{"compound": "cesium diuranate (Cs2U2O7)", "space_group": "C2/m", "system": "cesium-site barium, 25% Ba doping", "method": "DFT (r2SCAN)", "calculated widest gap near the Fermi level [eV]": 1.734, "calculated gap between filled and empty levels [eV]": 0.099}
{"compound": "CsTl2NbTe4", "space_group": "I-42m", "method": "DFT-PBEsol", "volume [Å³ per atom]": 37.6}
{"compound": "Zr8Sn(1 1 0) surface", "space_group": "I4/mmm", "system": "20.4-Å-thick slab", "method": "hybrid DFT (HSE06)", "density of states within about 0.2 eV of the Fermi level [states/eV per atom]": 1.124}
{"compound": "BaIrIn4", "space_group": "Pmma", "method": "vdW-DF3-opt1", "density of states within about 0.4 eV of the Fermi level [states/eV per atom]": 0.369}
{"compound": "MgRh2(10-10) surface", "space_group": "P63/mmc", "system": "13.2-Å-thick slab", "method": "DFT (r2SCAN)", "work function [eV]": 4.05}
{"compound": "SnGe14Si", "space_group": "P3m1", "system": "germanium-site nitrogen (site 13 of 14), 7.14% N doping", "method": "DFT (r2SCAN)", "lattice constant a [Å]": 4.007, "lattice constant c [Å]": 25.74, "mean distance from the doped site to its 4 nearest neighbours [Å]": 2.238, "change in volume per atom [%]": -4.166}
{"compound": "CaZnO2(10-10) surface", "space_group": "P3121", "system": "11.0-Å-thick slab", "method": "rigid-ion Morse (force field)", "surface energy [J/m²]": 1.17}
{"compound": "Mo4CoGaSe5S3", "space_group": "Cm", "method": "hybrid DFT (HSE06)", "remark": "doubtful: the cells may differ in a second way, such as a distortion that only some of them made, so their differences needn't come from the stated change", "calculated band gap [eV]": 1.40}
{"compound": "tetragonal VIr", "system": "iridium-site nickel, 1-in-16 replacement", "method": "PBEsol+DMFT", "largest lasting moment of a d shell in the paramagnet [μB]": 0.313, "largest instantaneous moment of a d shell [μB]": 1.872}
{"compound": "BaPtZn(11-20) surface", "space_group": "P63/mmc", "system": "6.6-Å-thick slab", "method": "hybrid DFT (HSE06)", "remark": "doubtful: it includes the strain energy of another functional's geometry", "surface energy [J/m²]": 0.70}
{"compound": "In3Ga2P3Sb2(0 1 0) surface", "space_group": "Cm", "system": "8.4-Å-thick slab", "method": "hybrid DFT (HSE06)", "electron affinity [eV]": 3.71}
{"compound": "Mn4Rh8AlSi3", "space_group": "Pm-3m", "method": "DFT-PBEsol", "energy of mixing from MnRh2Al and MnRh2Si in the Fm-3m structure [meV/atom]": -20.82}
{"compound": "Pb3SSeTe", "space_group": "C2/m", "method": "DFT-PBEsol", "energy of formation [eV per atom]": -0.47}
{"compound": "chalcopyrite magnesium germanium arsenide", "system": "magnesium-site titanium, 1-in-8 replacement", "method": "HSEsol", "calculated widest gap near the Fermi level [eV]": 1.090, "calculated gap between filled and empty levels [eV]": 1.090, "net spin moment of the cell [μB]": 2, "largest spin moment on one atom [μB]": 1.476}
{"compound": "cubic Laves phase TiCo2", "method": "hybrid DFT (HSE06)", "density of states within about 0.4 eV of the Fermi level [states/eV per atom]": 0.891}
{"compound": "Pt2PdCu3(1 1 0) surface", "space_group": "P4/mmm", "system": "7.7-Å-thick slab", "method": "MS-B86bl", "work function [eV]": 5.05}
{"compound": "Ti6Ir5", "space_group": "Cmmm", "method": "DFT (r2SCAN)", "energy of formation [eV per atom]": -0.84}
{"compound": "LaPt4Ag", "space_group": "F-43m", "system": "Au substituting for Ag, 1 in 4", "method": "LDA (VWN)", "density of states within about 0.4 eV of the Fermi level [states/eV per atom]": 0.582}
{"compound": "MnAg3Se4", "space_group": "I-42m", "system": "(100) surface, 8.8 Å film", "method": "DFT (r2SCAN)", "net moment [μB per atom]": 0.26}
{"compound": "tungsten trioxide (WO3)", "space_group": "P4/nmm", "method": "PET-OMAD-S (machine-learned potential)", "elastic constant C44 [GPa]": 57.96, "Poisson's ratio (Hill average)": 0.269, "longitudinal speed of sound in a polycrystal [km/s]": 6.567, "transverse speed of sound in a polycrystal [km/s]": 3.692, "elastic Debye temperature [K]": 508.6, "observed": "WO3 (phase not stated): Debye temperature = 380 K (1 to 55 K, calorimetric, heat capacity)"}
{"compound": "Hf5Ti2C7", "space_group": "C2/m", "system": "neutral vacant carbon site (site 4 of 4), 42-atom cell, μi = μi(pure element)", "method": "hybrid DFT (HSE06)", "remark": "doubtful: it includes the strain energy of another functional's geometry", "defect formation energy [eV]": 0.56}
{"compound": "La2Pd2Au3(0 0 1) surface", "space_group": "C2/m", "system": "20.1-Å-thick slab", "method": "hybrid DFT (HSE06)", "remark": "doubtful: it includes the strain energy of another functional's geometry", "surface energy [J/m²]": 1.10}
{"compound": "lanthanum vanadate (LaVO4)", "space_group": "I41/a", "system": "(0 0 1) surface, 14.8-Å-thick slab", "method": "MACE-MPA-0 (machine-learned potential)", "surface energy [J/m²]": 0.69}
{"compound": "IrNi(0 0 1) surface", "space_group": "I41/amd", "system": "5.6-Å-thick slab", "method": "DFT-PBEsol", "density of states within about 0.2 eV of the Fermi level [states/eV per atom]": 1.794}